crystal & system & theory & remark & result \\
\hline
bare Si(100), with buckled dimers (p(2×2)) & one impact of a neutral 50 eV Ar atom, incident at 55° from the normal, on a line that passes 0.80 Å from Si at the top and 1.31 Å from Si 1.4 Å below the top, slab at 0 K, depths below the host's highest atom, negative above it & r2SCAN molecular dynamics & one trajectory, not a mean & E_kin of the projectile at 0.8 fs 50.02 eV; E_kin of the projectile at 5 fs 49.86 eV; E_kin of the projectile at 9.2 fs 49.00 eV; E_kin of the projectile at 13.5 fs 46.41 eV; E_kin of the projectile at 18 fs 35.59 eV; E_kin of the projectile at 19 fs 31.73 eV \\
gaseous BBr3(py) & name: tribromo(pyridine)boron & ωB97X-D3(BJ) & - & zero-point energy 2.707 eV \\
pristine Ru(0001) & surface Ru atom (bonded to 9 Ru, and to S of the adsorbate; level with the adsorbate-free surface's top heavy atom; one of 2 alike) beside intact adsorbed SF4, surface concentration Γ = 0.99 nm⁻² & PBEsol ΔSCF on r2SCAN+rVV10 geometries & its lab check passed, but had no case like this; at best metastable, as a reacted form is lower & Fermi-referenced Ru 3d5/2 XPS binding energy calibrated to a single measured peak 279.64 eV; Ru 3d5/2 CLS relative to the substrate component -0.36 eV \\
short-circuited HfN(111)/AlN(0001)/HfN(111) capacitor with a wurtzite film and Hf-terminated electrodes & film: 8 cation layers, single domain, electrodes: cubic (B1) HfN strained to film, interfaces: abrupt & PBEsol with a finer k-mesh on r2SCAN+rVV10 geometries & the same calculation in HSE06 missed its lab check & Schottky barrier for electrons ΦBn (P away from the contact) 0.39 eV; EC − EF at the interface that the polarisation points towards 1.88 eV; Φp (P pointing away from the interface) 3.87 eV; hole injection barrier at the electrode to which the polarization points 2.38 eV \\
wurtzite AlN alloyed with B at 8.33% of the cation sites & (0001) film, -3% epitaxial strain, one Al44B4N48 SQS supercell, single-domain state & LDA & not checked against measurements & e33 0.95 C m⁻²; e31 -0.81 C m⁻²; e15 -0.56 C m⁻²; effective piezoelectric stress coefficient e31,f of a clamped film -1.06 C m⁻² \\
Si27C18O45H54 supercell representing low-k OSG (SiCOH) with 2 terminal methyls per 3 Si & reaction Si-CH3 + HF → Si-F + CH4 of one molecule with one Si-CH3 bond, search over bonds of this kind, lowest result & PBE0-D3(BJ) on r2SCAN+rVV10 geometries & the same calculation in r2SCAN+rVV10 missed its lab check on reaction energies; the glass is a bond-switching model & ΔEr (free gas + empty glass → reacted glass + free gaseous byproduct, < 0 if favorable) -1.57 eV \\
bare W(110) surface & reaction HfCp(NMe2)3 → C11H22HfN3* + H* (by C-H scission; HfCp(NMe2)3 = (cyclopentadienyl)tris(dimethylamido)hafnium), in-plane cell area 1.13 nm² & r2SCAN+rVV10 & crowded by its periodic images & C–H separation at the saddle point for the bond that breaks 1.46 Å; lower limit on the imaginary-mode wavenumber at the TS 1125 1/cm; ΔE_ZPE of the transition state with respect to the isolated reactants -0.10 eV \\
gas-phase ion-pair formation e⁻ + (CH2SiCl2)2 → C2H4Cl3Si2⁺ (SMILES Cl[Si]1C[Si](Cl)(Cl)C1) (rearranged) + Cl⁻ + e⁻ & parent molecule: 1,1,3,3-tetrachloro-1,3-disilacyclobutane & ωB97M-V//ωB97X-D3(BJ) & not checked against measurements & Eth (thermochemical, 0 K) 8.31 eV \\
SiBr2 adsorbed on the Mo (110) facet & - & r2SCAN+rVV10//rev-vdW-DF2 & the same calculation in rev-vdW-DF2 missed its lab check; some starts fell apart, so it may be short-lived & E_ads (negative if bound) -3.74 eV; ΔEf (vs. HBr(g), SiH4(g), H2(g)) -3.68 eV \\
HF-mediated Si–N bond scission in aqueous solution at a Si(OH)-NH vertex of the Si4(NH)6 cage (silicon nitride cluster model, H on the other vertices) & associative pathway, 3 additional explicit waters, etchant concentration 1 mol/L & ωB97M-V/SMD//B3LYP-D4 & this method missed its lab check & electronic energy of the pre-reaction complex with respect to the separated reactants -71.8 kJ mol⁻¹; ΔE‡_el (separated reactants → TS1, Si-F bond formation) -53.6 kJ mol⁻¹; electronic energy of INT (adduct) relative to infinitely separated reactants -109.7 kJ mol⁻¹; Eel(TS2, Si–N cleavage) − Eel(separated reactants) -100.4 kJ mol⁻¹; electronic energy of the product complex relative to the isolated reactants -165.0 kJ mol⁻¹ \\
Cd_Sn in free-standing monolayer 1T-SnSe2 & - & r2SCAN+rVV10 & not checked against measurements & formation energy when neutral (from hcp Cd and α-Sn) 1.42 eV \\
Co(CH3CH(CH3)NC(CH3)NC(CH3)CH3)(iPr-amd) adsorbed on Co/Si-terminated CoSi(100) & iPr-amd: N,N'-diisopropylacetamidinate & rev-vdW-DF2 & this method missed its lab check; some starts fell apart, so it may be short-lived & formation energy taking Co(s), CH4(g), NH3(g) and H2(g) as the reference states 11.54 eV \\
β-silicon nitride & Au at an interstitial site, total magnetic moment 1 μB for q = 0 and 0 μB for q = -1 & HSE06 & such values missed their lab check & 0 K emission peak width (FWHM) for capture of a CBM electron by the 0 charge state 0.60 eV; FWHM at 0 K of the luminescence from hole capture by a centre of charge -1 0.59 eV \\
model 4 of SiO2 on polar 4H-SiC surfaces & Si atom (bonded to 4 C at 1.80 to 1.92 Å; 1.8 Å from the defect's centre; 1.3 Å into the 4H-SiC from the interface at the C face (000-1) of 4H-SiC) at a C dangling bond (backed by three Si) (charge -1; 0.8 Å into the 4H-SiC from the interface at the C face (000-1) of 4H-SiC) in a stack & PBEsol ΔSCF on HSE06 geometries & atoms' shifts narrowly missed their lab check; one small model of the interface; the frozen core made Si's shifts 12% too large in test molecules & ΔEB(Si 2p) relative to the same atom in the defect-free system -0.91 eV; initial-state contribution to the Si 2p core-level shift relative to the same atom without the defect -0.87 eV; Si 2p ΔBE, final-state part (with defect minus without, same atom) -0.04 eV \\
gaseous MoBr2(CO) & name: dibromo(carbonyl)molybdenum & binary-encounter-Bethe (BEB) theory on Hartree-Fock orbitals with an ωB97M-V threshold & not checked against measurements; Hartree-Fock's electronic state may differ from DFT's & peak electron-impact total ionization cross section (TICS) 15.1 Å²; energy of the electron-impact ionisation cross-section maximum 68 eV \\
gaseous AcOH & name: acetic acid & B2GP-PLYP-D3(BJ)//ωB97X-D3(BJ) & - & IP_vert 10.89 eV; adiabatic ionisation potential (AIP) 10.54 eV \\
the reaction CH3* → CH2* + H* on Si-terminated TaSi2(10-12) & - & harmonic transition-state theory on RPBE//rev-vdW-DF2 & the surface itself rearranges & log10 of the reverse rate constant in s⁻¹ at 300 °C, per site at unit coverages 9.2 \\
gaseous GaF2I & - & rev-vdW-DF2//r2SCAN+rVV10 & only r2SCAN+rVV10 has a lab check's verdict & energy change on forming the dimer from two monomers, per dimer -1.43 eV \\
the reaction Al(Me-amd)I* → Al(Me-amd)* + I* on Al/Co-terminated CoAl(110) & Me-amd: N,N'-dimethylacetamidinate & harmonic transition-state theory on rev-vdW-DF2 & this method missed its lab check on barriers & log10 of the reverse rate constant in s⁻¹ at 300 °C, per site at unit coverages 10.4 \\
gas-phase reaction IrCp(CO)2 → Ir(CO)2 + Cp & - & RPBE//PBE0-D3(BJ) & not checked against measurements; spin-orbit coupling is treated only roughly & ΔrH(298 K) 326.1 kJ mol⁻¹ \\
the gas-phase oxidative addition Ru(tmm)(CO)2 + SiH2Cl2 → Ru(SiH2Cl)(tmm)Cl(CO)2 & tmm: trimethylenemethane & transition-state theory with Eckart tunneling on PBE0-D3(BJ)//ωB97X-D3(BJ) & the same calculation in ωB97M-V missed its lab check on rates; overstated, as the saddle lies below the reactants; may be far slower at low pressure; the pair may be trapped as a complex & common logarithm of the high-pressure limiting rate coefficient in cm³ molecule⁻¹ s⁻¹ at 100 °C -13.5; common logarithm of the high-pressure limiting rate coefficient in cm³ molecule⁻¹ s⁻¹ at 200 °C -14.0; common logarithm of the high-pressure limiting rate coefficient in cm³ molecule⁻¹ s⁻¹ at 300 °C -14.3; common logarithm of the high-pressure limiting rate coefficient in cm³ molecule⁻¹ s⁻¹ at 400 °C -14.5 \\
H_i defect in amorphous In-Ga-Zn oxide, cation ratio In:Ga:Zn = 2:1:3 & Δμ = 0 relative to ½H2, EF = CBM, sample 1 with 162 atoms & DD-PBE0 & a learned potential made the glass; not checked against measurements; includes a lasting rearrangement of the glass & formation energy E_f at the most favorable site for OH with two neighboring trapped electrons at charge -1 0.11 eV \\
CpH adsorbed on Pt(111) & - & RPBE//rev-vdW-DF2 & the same calculation in rev-vdW-DF2 missed its lab check & E_ads (negative if bound) -0.87 eV; formation energy referenced to gas-phase CH4 and H2 5.63 eV \\
gas-phase reaction GeCp2 + H2O → GeCp(OH) + CpH & - & transition-state theory on ωB97M-V//PBE0-D3(BJ) & not checked against measurements; the barrier from the reactants' complex may be much higher & log10 of the effective first-order rate constant in s⁻¹ for 100 Pa of coreactant at 200 °C -4.0; log10 of the effective first-order rate constant in s⁻¹ for 100 Pa of coreactant at 300 °C -3.0; log10 of the effective first-order rate constant in s⁻¹ for 100 Pa of coreactant at 400 °C -2.2 \\